Computed values

Compound	Symmetry	System	Method	Result
orthorhombic Pd5Ni4	Immm	uniaxial strain ε = -1% along [100]	r²SCAN	unit-cell parameter a 2.690 Å; unit-cell parameter b 8.081 Å; c 10.97 Å; ρ_calc 10.68 g/cc; mean distance to the closest neighbouring atom 2.574 Å; shortest Pd–neighbor distance in the first coordination shell 2.552 Å
trigonal BaMoWO6	P-31c	-	PBEsol	E_form -2.34 eV/atom